DFT results

| compound | system | theory | remark | minimum O–Si bond length [Å] | longest O–Si bond [Å] | length of the O-Hf bond to the adsorbed species [Å] |
|---|---|---|---|---|---|---|
| amorphous SiO2 with 4.1 F per nm² | surface O atom (bonded to 2 Si, and to Hf of the adsorbate; 0.5 Å below the adsorbate-free surface's top heavy atom) beside intact adsorbed Hf(NEt2)4, coverage 0.69 per nm² | r2SCAN+rVV10 | one small patch, and a learned potential made the glass; the surface is metastable, as it has a lower form | 1.61 | 1.81 | 2.31 |